crystal  space group  case  functional  remark  result
gaseous Zr(N(CH3)2)3(HCOO)  -  -  ωB97X-D3(BJ)  -  dipole moment 0.73 D
gaseous LaCl2(NEt2)  -  name: dichloro(diethylamido)lanthanum  G0W0@ωB97X-D3(BJ)//ωB97X-D3(BJ)  not checked against measurements  binding energy of occupied level 7 (counted from the highest, with levels of like energy grouped) 11.6 eV; binding energy of occupied level 8 (counted from the highest, with levels of like energy grouped) 12.5 eV; binding energy of occupied level 9 (counted from the highest, with levels of like energy grouped) 12.9 eV; binding energy of occupied level 10 (counted from the highest, with levels of like energy grouped) 13.6 eV; binding energy of occupied level 11 (counted from the highest, with levels of like energy grouped) 13.9 eV; binding energy of occupied level 12 (counted from the highest, with levels of like energy grouped) 14.6 eV
vapor-phase ligand metathesis of ZrHCl$_{3}$ with SiH$_{4}$ giving ZrH$_{2}$Cl$_{2}$ and SiH$_{3}$Cl  -  -  CCSD(T)//ωB97X-D3(BJ)  not checked against measurements; the saddle lies below the separated products; its basis overbinds saddles with such heavy atoms, so the barrier is probably too low  activation enthalpy at 298 K (from separated reactants, singlet path) 98.1 kJ/mol
tungsten carbide (WC)  P$\bar{6}$m2  free-standing (0001) nanofilm (thickness 0.71 nm), 5 atomic layers, W-terminated on both sides, ordered F adlayer of 6.8 atoms/nm² on the top surface, T = 300 K, transport along [11$\bar{2}$0]  DFT-r2SCAN  not checked against measurements  ballistic conductance per width (Fermi level shifted by -0.2 eV) 4.32 G₀/nm; ballistic conductance per width (Fermi level shifted by -0.1 eV) 4.37 G₀/nm; ballistic conductance per width (Fermi level shifted by +0.1 eV) 4.60 G₀/nm; ballistic conductance per width (Fermi level shifted by +0.2 eV) 3.70 G₀/nm
antipolar orthorhombic (Pbca) HfO2 with Ti on 6.25% of the cation sites  -  clamped to the polar phase's (001) plane at +2% biaxial strain, in its own lowest orientation, one quasi-random Hf30Ti2O64 cell  DFT-r2SCAN  not checked against measurements  energy relative to the polar Pca21 film -8.3 meV per formula unit
wurtzite Al$_{0.67}$Sc$_{0.33}$N alloyed with Hf at 2.08% of the metal sites and C at 2.08% of the non-metal sites  -  cell relaxed to zero stress, single Al$_{31}$Sc$_{16}$HfCN$_{47}$ SQS, all units switched together via the layered hexagonal phase  DFT-r2SCAN  not checked against measurements  switching barrier 88.7 meV per formula unit; energy of the reversed state relative to the start, with the dopants left in place 8.4 meV per formula unit; spontaneous polarization (half the charge switched along c) 106.2 μC/cm²
SiC  P63mc  P on Si's site at the Si core of the Frank partial of vacancy type, 4H polytype, Burgers vector 1/4[0001], line along ⟨11-20⟩, fault plane (0001), lowest core structure found, one defect per 12.3 Å of line  DFT-r2SCAN  this method missed its lab check in Si  binding energy to the dislocation (positive if they attract, Fermi level 0.57 eV above the valence band) 0.77 eV; binding energy to the dislocation (positive if they attract, Fermi level 1.74 eV above the valence band) 1.39 eV
amorphous In-Ga-Zn oxide (In:Ga:Zn = 4:1:1)  -  O atom (bonded to 2 In and 1 Ga; 3.49 Å from the defect) at an O vacancy (charge 0; the missing O was bonded to 3 In; nearest metals In at 1.5 Å, In at 2.3 Å, In at 2.8 Å, In at 3.8 Å and In at 3.9 Å)  LAK on r2SCAN geometries  such values missed their lab check; a learned potential made the glass; includes a lasting rearrangement of the glass  quadrupole coupling C_Q of ¹⁷O 3.62 MHz
m-zirconium dioxide  -  Os$_{Zr}$, charge +3, spin 1/2, about C1 symmetry, nucleus: Os with 7 O at 1.82 to 2.20 Å, part of the defect and with the most spin  r2SCAN on HSE06 geometries  transition-metal guests' couplings missed their lab check; the orbital term is left out, and may be large; the isotropic part lacks core polarization; in a test radical the isotropic part was over 25% off the all-electron value  axial ¹⁸⁹Os hyperfine coupling b (A∥ = a + 2b) 71.7 MHz
bare α-Al2O3(0001)  -  surface Al atom (bonded to 3 O, and to Cl of the adsorbate; 0.4 Å above the adsorbate-free surface's top heavy atom; Al-O 1.69 to 1.84 Å, Al-adsorbate Cl 2.28 Å; one of 2 alike) beside the adsorbed product of the step SiCl3* → SiCl2* + Cl* (earlier: Si2Cl6 dissociates at its bond to SiCl3; SiCl3 = trichlorosilyl), coverage 0.73 per nm²  PBEsol ΔSCF on r2SCAN+rVV10 geometries  its lab check passed, but had no case like this; the product may have lower forms  core-level Al 2p3/2 binding-energy shift (relative to the substrate's own line) 0.89 eV
Pt(111) with adsorbed CHCHCCH  -  -  rev-vdW-DF2  this method missed its lab check  formation energy (against CH4(g) and H2(g)) 4.26 eV
W interface diffusion at the Mo(110) ∥ TiN(111) CSL interface (Ti termination)  -  14:13 coincidence cell, rotation angle 0.8°, TiN strained by 0.2% and -2.7%  RPBE  the same calculation in r2SCAN missed its lab check; an idealized interface  segregation energy from its most stable site in bulk Mo (negative if bound) 0.01 eV
rhodium silicide (RhSi)  Pnma  I$_{i}$, minimum-energy position, for HI decomposing to dissolved I and free H$_{2}$  RPBE on rescaled r2SCAN geometries  not checked against measurements; the lowest interstitial has a host atom off its site, which may take a high barrier to reach; the small cell strains the interstitial, raising its energy  solution energy (without zero-point energy) 6.07 eV; solution energy (with zero-point energy from r2SCAN) 6.09 eV
HfO$_{2}$ (amorphous, 6.7 surface F per nm²)  -  C atom (bonded to 3 H and C) of intact adsorbed EtSH, coverage 0.84 × 10¹⁴ cm⁻²  PBEsol ΔSCF on r2SCAN+rVV10 geometries  not checked against measurements; one small patch, and a learned potential made the glass; the surface is metastable, as it has a lower form  core-level C 1s binding-energy shift (relative to C bonded to 3 H and C in gaseous EtSH) -0.33 eV
formation of CH$_{3}$SiH(CH$_{3}$)SiHClCH$_{3}$ from SiH(CH$_{3}$)$_{3}$ and SiHCl via gas-phase insertion  -  -  PBE0-D3(BJ)//ωB97X-D3(BJ)  -  reaction enthalpy at 298 K -209.4 kJ/mol
Zr atom dissolved interstitially in amorphous W$_{2}$N  -  largest-void insertion with ionic relaxation, mean of the per-site values  DFT-r2SCAN  this method missed its lab check; a learned potential made the glass; an estimate, as the glass settled further at some sites; single hops understate the barrier to diffusion  solution energy at the easiest hop's saddle (against bulk Zr) 0.81 eV
one additional C atom incorporated in an amorphous Ru$_{37}$Ta$_{37}$N$_{26}$ matrix  -  single cell, highest saddle along the lowest-barrier percolating path, neighbours Ru at 1.83, 1.88, 2.02, 2.11 Å, no ZPE  PBEsol on rescaled r2SCAN geometries  not checked against measurements; an unconverged hop may be higher; for H in metallic glasses such barriers are mostly above the measured ones; a learned potential made the glass  activation energy of permeation (per atom, from diamond) 1.47 eV; activation energy of diffusion 1.81 eV
amorphous In-Ga-Zn oxide (In:Ga:Zn = 3:2:1)  -  In atom (bonded to 5 O and 1 H; to 6 O without the defect; 2.20 Å from the defect) at an O vacancy holding one H (charge -1; as H on metal; the missing O was bonded to 2 In, 1 Ga and 1 Zn; nearest metals Zn at 1.8 Å, Ga at 2.0 Å, In at 2.2 Å, In at 2.6 Å and In at 3.3 Å)  DFT-r2SCAN  not checked against measurements; a learned potential made the glass; it may ionize in a larger cell; metals trap two of the electrons, and in HSE06 such forms are almost never as stable as charge +1; includes a lasting rearrangement of the glass; without the cell's charged background, about 0.2 eV higher per unit of positive charge; with the core hole its sign may differ  initial-state In 1s binding-energy shift (relative to its element's mean in the defect-free film) 0.74 eV; initial-state In 1s binding-energy shift (relative to the same atom without the defect) 0.36 eV
the reaction AlF* → Al* + F* on Al-terminated Ni2Al3(10-11)  -  -  RPBE//rev-vdW-DF2  -  activation barrier from the adsorbed reactant 0.82 eV; energy of the transition state relative to the gas-phase reactant -1.15 eV
silicon (Si)  -  nearest-neighbor Te$_{Si}$–Te$_{Si}$ pair, charge +1, spin 1/2, about C3v symmetry, nucleus: Te with 3 Si at 2.57 Å, part of the defect, 4.18 Å from the atom with the most spin  r2SCAN on HSE06 geometries  probably depends on the cell's size  net spin on the atom (in its Voronoi cell) 0.015 electrons
β-gallium(III) oxide  -  nearest-neighbor C$_{O}$–S$_{O}$ pair, charge +1, spin 1/2, on the O site with 3 Ga at a mean 1.91 Å and the O site with 3 Ga at a mean 1.91 Å, about C1 symmetry, nucleus: S with 1 C at 1.75 Å and 2 Ga at 2.23 to 2.35 Å, part of the defect, 1.75 Å from the atom with the most spin  DFT-HSE06  this charge is never the stable one  quadrupole coupling eQVzz/h of ³³S -22.3 MHz; field-gradient asymmetry η 0.32; net spin on the atom (in its Voronoi cell) 0.114 electrons; net s spin on the atom (in its PAW sphere) 0.001 electrons; net p spin on the atom (in its PAW sphere) 0.048 electrons; net d spin on the atom (in its PAW sphere) 0.016 electrons
BN  F-43m  C on B's site, net spin 1 μB at charge 0 and 0 μB at charge -1  DFT-r2SCAN  one charge is never the lowest (negative U); such energies were too low in their lab check  vertical photoionization energy (electron release from charge -1) 3.53 eV; vertical emission energy if radiative (hole capture at charge -1) 1.46 eV
a-InGaZnO$_{4}$, bare surface  -  band of the symmetric C-H stretch of CH3 bonded to Ga (one mode per cell) at the reacting site after the step AlMe2* → AlMe* + Me* (earlier: AlMe3 monomer dissociates at its bond to Me), A$_{cell}$ = 1.2 nm²  r2SCAN+rVV10  one small patch, and a learned potential made the glass; the product may have lower forms  mean length of the stretching bonds 1.092 Å; Cartesian force constant between the bond's two atoms (along the bond) 30.6 eV/Å²
copper (Cu)  Fm$\bar{3}$m  vacancy-mediated Bi diffusion, substituting for Cu, as a complex with a vacant Cu site  RPBE on r2SCAN geometries  not checked against measurements  migration barrier (in all three dimensions) 0.77 eV; top of the highest hop in which the guest moves (above the lowest guest-vacancy pair) 0.24 eV; solute-vacancy binding energy (positive if they attract) 0.53 eV